HgBeS2 (Cm) was studied in r2SCAN, where its largest linear electro-optic coefficient equals 10.3 pm/V, its maximum n³r equals 182 pm/V and its max. EO figure of merit n³r/ε_r (ε_r parallel to the field) equals 10.5 pm/V.
Within r2SCAN, CuBaO₂ (Cmcm, no. 63) is found to have a mean on-site interatomic force constant (IFC) for Ba of 104 N/m, a mean on-site interatomic force constant (IFC) for Cu of 237 N/m and a mean on-site interatomic force constant (IFC) for O of 132 N/m.
Within r2SCAN, the phosphorus 2p core state in RhNiP (P4/nmm, no. 129) (reference: CoP, in space group 62) is found to have a binding energy with respect to E_F of 129.94 eV, a core-level shift of 0.44 eV, a core-level shift in the initial-state approximation of 0.16 eV and a core-level shift due to final-state effects of 0.28 eV.
Within PBEsol+U, α-VSr₂O₄ (I4/mmm, no. 139) is found to have a static dielectric constant ε_0 of 43.2.